Computed values

Compound & Symmetry & System & Functional & E$_f$ [eV] \\
\hline
CdZn2Se3 & Cc & neutral Se vacancy, Se-rich & r²SCAN+rVV10 & 3.0 \\
Ru$_3$V$_2$Mg & #123 & neutral vanadium-site vacancy, V-rich & r2SCAN & 2.7 \\
orthorhombic perovskite bismuth indate & #33 & neutral O-site vacancy, O-rich & r2SCAN & 4.0 \\
In$_2$Bi$_2$Se$_5$ & #156 & neutral Se-site vacancy, Se-rich & r²SCAN+rVV10 & 1.8 \\
AlIr$_3$Y$_2$ & #166 & neutral Y-site vacancy, Y-rich & r2SCAN & 2.8 \\
Sc2AgSi2 & P4/mbm & neutral Sc vacancy, Sc-rich & r2SCAN & 3.6 \\
Al$_2$GaSb$_3$ & #9 & neutral Al-site vacancy, Al-rich & r²SCAN+rVV10 & 2.8 \\
spinel MgRh2O4 & Fd-3m & neutral O vacancy, O-rich & r2SCAN & 3.5 \\
scheelite-type barium molybdate & - & neutral O-site vacancy, O-rich & r²SCANh & 5.2 \\
CuAg$_2$SbS$_4$ & #121 & neutral Ag-site vacancy, Ag-rich & r²SCAN+rVV10 & 0.6 \\
PtEr$_2$S & #63 & neutral S-site vacancy, S-rich & r2SCAN & 5.0 \\
Sc3AgGa2 & P-3m1 & neutral Sc vacancy, Sc-rich & r2SCAN & 1.8 \\